Simulation summary

Au₃RhHf₂ (P4mm, #99) by PBEsol → bulk modulus K 186 GPa
RhRuTi₂ (Fm3̄m, #225) by PET-OMAD-S (machine-learned potential) → bulk modulus K 199 GPa
V₂WZr (Fm3̄m, #225) by PBEsol → bulk modulus K 187 GPa
Fe₃Co₂ (C2/m, #12) by PBEsol → bulk modulus K 217 GPa
CdHg2ZnTe2S2 (Amm2) by Stillinger-Weber (force field) → bulk modulus K 60 GPa
HgCd₄S₅ (I4̄, #82) by PBEsol → bulk modulus K 61 GPa
InKSiGeO₆ (C2, #5) by PBEsol → bulk modulus K 97 GPa
Mo₄Nb (R3̄m, #166) by HSE06 → bulk modulus K 267 GPa
AgLi₄Y (F4̄3m, #216) by HSE06 → bulk modulus K 28 GPa
Al₂CuNiZn₂Ti₂ (P4̄m2, #115) by SevenNet-l3i5 (machine-learned potential) → bulk modulus K 118 GPa
Co7Au (Fm-3m) by PBEsol → bulk modulus K 228 GPa
TaTiCN (P31m, #157) by PBEsol → bulk modulus K 246 GPa
Pd₂SrBaAs₂ (P3̄m1, #164) by PBEsol → bulk modulus K 70 GPa
BiCd₃ClI₂ (Pm, #6) by HSE12s → bulk modulus K 15 GPa
CuSiP₂ (I4̄2d, #122) by PET-MAD-S 1.6 (machine-learned potential) → bulk modulus K 93 GPa
Ag₂Zn₂CaBa (P3̄m1, #164) by PBEsol → bulk modulus K 42 GPa